Computed values

Within rev-vdW-DF2, an ordered monolayer of the phosphonic acid C10H6F17O3P (R-PO(OH)2 → RPO3H* + ½ H2, R = 1H,1H,2H,2H-perfluorodecyl) on Cu(100) (clean surface) (Γ = 3.16 molecules nm⁻², 1/cell) (remark: this kind of calculation missed its lab check; such changes were mostly too negative) is found to have a WF shift vs. uncoated substrate of 0.26 eV.